- TeS2 in C2: PBE+D3(BJ) average volume per atom 24.6 Å3/atom